HSE06 hybrid DFT run on an O vacancy holding one H in amorphous InGaZnO4 of low density (5.24 g/cm³), mean over 3 sites with 2 Ga + 1 Zn around the site (remark: a learned potential made the glass; not checked against measurements) finished: H incorporation energy per atom in the vacancy, referenced to H2 gas, charge 0 when empty and +1 when filled, Fermi level at the CBM (negative is favorable) = -0.24 eV, H incorporation energy per atom in the vacancy, referenced to H2 gas, charge +2 when empty and +1 when filled, Fermi level at the CBM (negative is favorable) = -0.80 eV
r2SCAN meta-GGA run on H-occupied O vacancy in amorphous In-Ga oxide with In:Ga = 1:2, per-site values, averaged (remark: a learned potential made the glass; not checked against measurements) finished: H incorporation energy per atom in the vacancy, referenced to H2 gas, charge 0 when empty and +1 when filled, Fermi level at the CBM (negative is favorable) = -0.43 eV, H incorporation energy per atom in the vacancy, referenced to H2 gas, charge +2 when empty and +1 when filled, Fermi level at the CBM (negative is favorable) = -0.46 eV
HSE06 hybrid DFT run on an O vacancy holding one H in amorphous In-Ga-Zn oxide (In:Ga:Zn = 3:1:1), mean over sites (remark: a learned potential made the glass; not checked against measurements) finished: H incorporation energy per atom in the vacancy, referenced to H2 gas, charge 0 when empty and +1 when filled, Fermi level at the CBM (negative is favorable) = -0.67 eV, H incorporation energy per atom in the vacancy, referenced to H2 gas, charge +2 when empty and +1 when filled, Fermi level at the CBM (negative is favorable) = -0.12 eV